Within HSE06, the nitrogen-gallium pair (N_O–Ga_i) in beta-gallia (in its lowest form at each charge) (remark: not checked against measurements) is found to have a relaxation volume (charge +2, Fermi level at the valence band top) of 16.8 Å³, a relaxation volume (charge +2, Fermi level at the conduction band bottom) of 31.6 Å³, a slope of the formation energy with tensile biaxial strain in the (001) plane (charge +2, Fermi level at the valence band top) of -232 meV/% and a slope of the formation energy with tensile strain under uniaxial stress along [100] (charge +2, Fermi level at the valence band top) of -115 meV/%.